Simulation summary

Compound & Symmetry & Case & Method & Result \\
\hline
FeYC2 & Amm2, no. 38 & - & r²SCAN with spin–orbit coupling & orbital moment μL of Fe for spins parallel to the a axis 0.023 Bohr magnetons; Fe orbital magnetic moment (spin quantization axis along c) 0.038 Bohr magnetons \\
ZrGeO4 & I41/a & Nb on Zr's site, in the growth that favours it most & r²SCAN with HSE06 band edges & formation energy (charge +1, Fermi level at VBM) -2.83 eV; formation energy (charge 0, Fermi level at VBM) 0.86 eV; formation energy (charge -1, Fermi level at VBM) 5.99 eV \\